Calculated properties

compound; symmetry; system; functional; result
tetragonal strontium gold silicide SrAuSi3; No. 107; neutral missing Si atom (VSi) (4-fold site), under +0.75% of biaxial strain in the (001) plane (on the ordered crystal's own axes), 25-atom cell; r2SCAN+D3(BJ); density of states within about 0.4 eV of the Fermi level 0.290 states/eV per atom
CdCl2; R-3m; sheet, 4 layers; DFT (LDA); ionization energy 8.10 eV